Computed values

GeSi<sub>2</sub>C<sub>2</sub>Sn (space group P3m1), boron atom occupying a carbon lattice site (next to 4 Si), 1-in-8 replacement by r²SCAN -> average DOS within approximately ±0.4 eV of the Fermi level 0.067 states/eV per atom
ZrTi4N5 (space group R-3m) by GGA-PBEsol -> average DOS within approximately ±0.4 eV of the Fermi level 0.392 states/eV per atom, arithmetic mean of the Voigt and Reuss shear moduli 189.2 GPa, E<sub>VRH</sub> 466.3 GPa, single-crystal elastic constant C11 524.9 GPa, single-crystal elastic constant C12 147.5 GPa, single-crystal elastic constant C13 190.1 GPa
molybdenum ditelluride (space group P2<sub>1</sub>/m) by PBE+D3(BJ) -> average DOS within approximately ±0.4 eV of the Fermi level 0.361 states/eV per atom
Nb3Mo3C5N (space group P31m), Bi substituting for Nb, 16.7% Bi by LDA (remark: doubtful: the result may owe much to the strain of another method's geometry) -> average DOS within approximately ±0.4 eV of the Fermi level 0.478 states/eV per atom
Ta<sub>6</sub>GaGe (space group Pm-3) by SCAN -> average DOS within approximately ±0.4 eV of the Fermi level 1.032 states/eV per atom
δ-WN (space group P-6m2), neutral C interstitial, 36-atom cell by SCAN -> average DOS within approximately ±0.4 eV of the Fermi level 0.437 states/eV per atom
NbMoAs<sub>4</sub> (space group P1) by GGA-PBE -> average DOS within approximately ±0.4 eV of the Fermi level 0.425 states/eV per atom
face-centered cubic copper, substitutional magnesium dopant, 1-in-27 replacement by LDA (remark: doubtful) -> average DOS within approximately ±0.4 eV of the Fermi level 0.273 states/eV per atom
iridium oxide (space group P4<sub>2</sub>/mnm), fluorine atom occupying an oxygen lattice site, 1-in-16 replacement by GGA-PBE -> average DOS within approximately ±0.4 eV of the Fermi level 0.483 states/eV per atom
CoNiSi4 (space group R-3m), Zn substituting for Si (10-fold site), 1 in 16 by LDA -> average DOS within approximately ±0.4 eV of the Fermi level 0.270 states/eV per atom
Zr<sub>8</sub>N<sub>5</sub> (space group P-4m2), tin atom occupying a zirconium lattice site (site 1 of 4), x_Sn = 12.5% by WC -> average DOS within approximately ±0.4 eV of the Fermi level 0.468 states/eV per atom
TiMo (space group Pm-3m) by GGA-PBEsol -> average DOS within approximately ±0.4 eV of the Fermi level 1.456 states/eV per atom
Cr23C6-type Co<sub>23</sub>B<sub>6</sub> by GGA-PBE -> average DOS within approximately ±0.4 eV of the Fermi level 1.055 states/eV per atom, spin polarisation near the Fermi level -55.27 %, largest on-site spin moment 1.885 μ_B
TaMoS4 (space group P-6m2), Cl substituting for S (next to 3 Mo), 1 in 16 by LDA -> average DOS within approximately ±0.4 eV of the Fermi level 0.405 states/eV per atom
Ga<sub>3</sub>AlN<sub>3</sub>As (space group P3m1) by revPBE -> average DOS within approximately ±0.4 eV of the Fermi level 0.138 states/eV per atom
NaSn<sub>2</sub> (space group C2/m), neutral missing tin atom (site 5 of 5), 24 atoms/cell by GGA-PBEsol -> average DOS within approximately ±0.4 eV of the Fermi level 0.294 states/eV per atom